Simulation summary

## baddeleyite-type hafnium dioxide, Sc incorporated on the Hf sublattice next to Zr incorporated on the Hf sublattice (ScHf–ZrHf), charge +1, spin 1, about C1 symmetry, nucleus: O with 3 Hf at 2.04 to 2.21 Å, 2.63 Å from the atom with the most spin
r²SCAN on HSE06 geometries results
remark: in a test radical the isotropic part was over 25% off the all-electron value
Fermi contact hyperfine coupling a<sub>iso</sub> of ¹⁷O: -10.2 MHz
anisotropic part b of the ¹⁷O hyperfine interaction (A∥ = a<sub>iso</sub> + 2b): -7.67 MHz

## α-cristobalite SiO<sub>2</sub>(101) surface with 4.9 single silanol groups per nm², band of the O-H stretch of OH bonded to In (one mode per cell) at the reacting site after the step In-O-H* + HfCl4 → In-O-HfCl3* + HCl (earlier: InMe3 binds at O-H and loses Me as CH4, then H2O replaces the grafted group's Me with OH, releasing CH4 (twice)), A<sub>cell</sub> = 1.6 nm²
rev-vdW-DF2 results
remark: not checked against measurements; the product may have lower forms
integrated IR absorption intensity per cell, polarised along the surface normal: 15 km/mol